Simulation summary

In experiments on unstrained BiVO4 (phase not stated), the refractive index is 2.45 (at 670 nm, mean index). According to GGA-PBE, tetragonal zircon bismuth vanadium tetraoxide [I4₁/amd, tetragonal] (+2.4% uniaxial strain along [110]) has a lowest optical phonon frequency at Γ (imaginary shown as negative) of 62.56 cm^-1, a mean high-frequency relative permittivity of 5.654 and a zero-frequency electronic refractive index (directional average) of 2.378.
According to PET-OMat-S (machine-learned potential), rhombohedral Ge1 S1 Sn4 Te4 [R3m, rhombohedral] has a lowest optical phonon frequency at Γ (imaginary shown as negative) of 23.55 cm^-1.
At the PET-MAD-S 1.6 (machine-learned potential) level, trigonal As1 In3 P1 Sb1 [P3m1, trigonal] shows a lowest optical phonon frequency at Γ (imaginary shown as negative) of 37.60 cm^-1.
At the GGA-PBE level, tetragonal Al2 Rh1 Ru1 [P4/mmm, tetragonal] (+2% uniaxial strain along [110], other dimensions held) shows a lowest optical phonon frequency at Γ (imaginary shown as negative) of 124.5 cm^-1.
According to GGA-PBEsol, monoclinic ordered Sn₀.₅Ge₀.₅O₂ [P2/c, monoclinic] has a lowest optical phonon frequency at Γ (imaginary shown as negative) of 146.5 cm^-1, a mean high-frequency relative permittivity of 4.751 and a zero-frequency electronic refractive index (directional average) of 2.180.
At the SevenNet-0 (machine-learned potential) level, a free-standing 2D crystal of Re1 S1 Se1 (on the lattice of WSSe) shows a lowest optical phonon frequency at Γ (imaginary shown as negative) of 162.1 cm^-1.
According to PET-MAD-S 1.6 (machine-learned potential), trigonal Hf1 Mo1 N4 Ti2 [P3m1, trigonal] has a lowest optical phonon frequency at Γ (imaginary shown as negative) of 115.3 cm^-1.
According to PBE+D3(BJ), zinc-blende boron monophosphide (+3% uniaxial strain along [111]) has a lowest optical phonon frequency at Γ (imaginary shown as negative) of 777.3 cm^-1.